With r2SCAN+SOC, we obtain for electrons in LiTcO4·3H2O (P63mc, #186) (remark: The electrons are so heavy that they may hop rather than move in bands, which the calculation assumes) a maximum PF/τ at 300 K of 9.8 ×10¹⁰ W/(m K² s), a maximum PF/τ at 600 K of 8.4 ×10¹⁰ W/(m K² s) and a maximum PF/τ at 900 K of 6.7 ×10¹⁰ W/(m K² s).
With r2SCAN+SOC, we obtain for electrons in Cu2B2Se3S (C2) a largest ratio of power factor to scattering time at 300 K with a thermopower of at least 100 μV/K in magnitude of 4.4 ×10¹⁰ W/(m K² s) and a largest ratio of power factor to scattering time at 600 K with a thermopower of at least 100 μV/K in magnitude of 25 ×10¹⁰ W/(m K² s).
With r2SCAN+SOC, we obtain for holes in Mg3(AsO4)2 (P21/c, #14) (remark: The holes are so heavy that they may hop rather than move in bands, which the calculation assumes) a maximum PF/τ at 300 K of 16 ×10¹⁰ W/(m K² s), a maximum PF/τ at 600 K of 14 ×10¹⁰ W/(m K² s) and a maximum PF/τ at 900 K of 12 ×10¹⁰ W/(m K² s).
Calculations on electrons in LaAgO2 (P63/mmc, #194) with HSE06+SOC yield a maximum PF/τ at 300 K of 16 ×10¹⁰ W/(m K² s), a maximum PF/τ at 600 K of 37 ×10¹⁰ W/(m K² s) and a maximum PF/τ at 900 K of 54 ×10¹⁰ W/(m K² s).
With HSE06, we obtain for holes in pyrochlore Tb2Ti2O7 a maximum PF/τ at 300 K of 38 ×10¹⁰ W/(m K² s), a maximum PF/τ at 600 K of 61 ×10¹⁰ W/(m K² s) and a maximum PF/τ at 900 K of 62 ×10¹⁰ W/(m K² s).
With r2SCAN+SOC, we obtain for electrons in Bi4TeS5 (C2/m) (remark: The undoped crystal's own electrons and holes change the coefficient by 10 μV/K or more up to 10¹⁸ per cm³ at 300 K, up to 10¹⁹ at 600 K and up to 10²⁰ at 900 K, and the second set's often at heavier doping and lower temperature too. Those values hang on the gap, and on giving electrons and holes the same relaxation time. r2SCAN usually makes a gap too narrow. HSE06 gives these bands a gap of 0.33 eV) a largest ratio of power factor to scattering time at 900 K with a thermopower of at least 100 μV/K in magnitude of 32 ×10¹⁰ W/(m K² s).
With r2SCAN+SOC, we obtain for holes in Ge3Te2Se (Pmmn, #59) (remark: The undoped crystal's own electrons and holes change the coefficient by 10 μV/K or more up to 10¹⁹ per cm³ at 600 K and up to 10²⁰ at 900 K, and the second set's often at heavier doping and lower temperature too. Those values hang on the gap, and on giving electrons and holes the same relaxation time. r2SCAN usually makes a gap too narrow. HSE06 gives these bands a gap of 0.45 eV) a largest ratio of power factor to scattering time at 300 K with a thermopower of at least 100 μV/K in magnitude of 9.8 ×10¹⁰ W/(m K² s) and a largest ratio of power factor to scattering time at 600 K with a thermopower of at least 100 μV/K in magnitude of 65 ×10¹⁰ W/(m K² s).
With r2SCAN+SOC, we obtain for electrons in RuSbAs (Pmn21, #31) (remark: The undoped crystal's own electrons and holes change the coefficient by 10 μV/K or more up to 10¹⁹ per cm³ at 600 K and up to 10²⁰ at 900 K, and the second set's often at heavier doping and lower temperature too. Those values, of which some even have their sign reversed, hang on the gap, and on giving electrons and holes the same relaxation time. r2SCAN usually makes a gap too narrow. HSE06 gives these bands a gap of 0.72 eV) a largest ratio of power factor to scattering time at 600 K with a thermopower of at least 100 μV/K in magnitude of 28 ×10¹⁰ W/(m K² s).
Calculations on electrons in YCuSnSe2S (Cmcm, #63) with r2SCAN+SOC yield a maximum PF/τ at 300 K of 21 ×10¹⁰ W/(m K² s), a maximum PF/τ at 600 K of 46 ×10¹⁰ W/(m K² s) and a maximum PF/τ at 900 K of 65 ×10¹⁰ W/(m K² s).
Calculations on holes in CaAg2Te2 (P-3m1, #164) with r2SCAN+SOC yield a largest ratio of power factor to scattering time at 300 K with a thermopower of at least 100 μV/K in magnitude of 5.9 ×10¹⁰ W/(m K² s).
Calculations on holes in Ag3SbSe2S2 (C2, #5) with r2SCAN+SOC (remark: The undoped crystal's own electrons and holes change the coefficient by 10 μV/K or more up to 10¹⁸ per cm³ at 600 K and up to 10¹⁹ at 900 K, and the second set's often at heavier doping and lower temperature too. Those values, of which some even have their sign reversed, hang on the gap, and on giving electrons and holes the same relaxation time. r2SCAN usually makes a gap too narrow. HSE06 gives these bands a gap of 1.07 eV) yield a largest ratio of power factor to scattering time at 300 K with a thermopower of at least 100 μV/K in magnitude of 7.5 ×10¹⁰ W/(m K² s).
With r2SCAN+SOC, we obtain for holes in Ta4Ir5Sb5 (I-4) (remark: The undoped crystal's own electrons and holes change the coefficient by 10 μV/K or more up to 10¹⁸ per cm³ at 900 K, and the second set's often at heavier doping and lower temperature too. Those values hang on the gap, and on giving electrons and holes the same relaxation time. HSE06 gives these bands a gap of 1.53 eV) a maximum PF/τ at 300 K of 14 ×10¹⁰ W/(m K² s), a maximum PF/τ at 600 K of 25 ×10¹⁰ W/(m K² s) and a maximum PF/τ at 900 K of 32 ×10¹⁰ W/(m K² s).